Simulation summary

Calculations on a neutral missing S atom (site 4 of 4) in orthorhombic NbW₂MoS₈ (niobium tungsten molybdenum sulfide) in Pmm2, orthorhombic (cell size N_atoms = 24) with r2SCAN+rVV10 (remark: doubtful) yield a density of states within about 0.4 eV of the Fermi energy of 0.262 states/eV per atom. With PBE, we obtain for Si substituting for Al (site 2 of 4) in TiTaAl4 in Imma (1 in 16) a density of states within about 0.4 eV of the Fermi energy of 0.485 states/eV per atom. Calculations on cubic TiVCo₆N₂ (titanium vanadium cobalt nitride) in Fm3̄m, cubic with PBEsol yield a density of states within about 0.4 eV of the Fermi energy of 1.066 states/eV per atom, a DOS spin polarization near EF of 10.30 %, a maximum local spin moment of 1.448 μ_B and an excess enthalpy over a mechanical mixture of Pm3̄m VCo₃N and Pm3̄m TiCo₃N of -1.808 meV atom⁻¹. With LDA, we obtain for a substitutional C impurity at the B site (7-fold site) in orthorhombic FeB₄ (dopant: C, 12.5%) a density of states within about 0.4 eV of the Fermi energy of 0.483 states/eV per atom. With PBEsol, we obtain for a substitutional O impurity at the N site (next to 2 Mo and 4 W) in orthorhombic WMoN₂ (tungsten molybdenum nitride) in Pmm2, orthorhombic (1 out of 16) a density of states within about 0.4 eV of the Fermi energy of 0.529 states/eV per atom. With PBE, we obtain for a neutral missing Si atom (site 3 of 4) in orthorhombic ZrTiSi₄ (zirconium titanium silicide) in Amm2, orthorhombic (cell size N_atoms = 54) a density of states within about 0.4 eV of the Fermi energy of 0.269 states/eV per atom. Calculations on monoclinic Sn₂Si₃C₄Ge in Cm, monoclinic with PBE (remark: doubtful) yield a density of states within about 0.4 eV of the Fermi energy of 0.174 states/eV per atom. With PBEsol, we obtain for a neutral missing Ta atom in orthorhombic TaWSi₄ (tantalum tungsten silicide) in Cmmm, orthorhombic (cell size N_atoms = 36) a density of states within about 0.4 eV of the Fermi energy of 0.281 states/eV per atom.